Simulation summary

According to r²SCAN, the (11-2) surface plane of Ba2Ca2H5RbS4Sr2 (space group No. 12) has a γ_surf of 0.40 J/m2.
According to r²SCAN, the (001) surface plane of LiMo3N2O2 (space group No. 11) has a γ_surf of 6.05 J/m2.